Computed values

| formula | system | method | remark | result |
|---|---|---|---|---|
| low-density a-InGaZnO$_{4}$ (ρ = 5.24 g/cm³) | Zn atom (neighbours O at 1.86 and 1.99 Å; H at 1.63 and 1.87 Å; nearest metal Zn at 2.84 Å; 1.63 Å from the defect) at an O vacancy holding two H (charge 0; as two H on metals; the missing O was bonded to 2 Ga and 1 Zn; nearest metals Zn at 1.7 Å, Ga at 2.0 Å, Ga at 2.7 Å, Zn at 2.8 Å and Zn at 3.5 Å) | LAK ΔSCF on r2SCAN geometries | not checked against measurements; a learned potential made the glass; includes a lasting rearrangement of the glass | E$_{B}$(Zn 2p) − ⟨E$_{B}$(Zn 2p, defect-free film)⟩ 0.63 eV |
| HfO$_{2}$ in the antipolar Pbca structure with a cation-site Si doping level of 6.25% | clamped to the polar phase's (111) plane at +1% biaxial strain, in its own lowest orientation, one quasi-random Hf30Si2O64 cell | r²SCAN | not checked against measurements | short lattice constant of the pseudocubic cell 5.029 Å; intermediate pseudocubic lattice parameter 5.072 Å; longest edge of the pseudocubic cell 5.232 Å |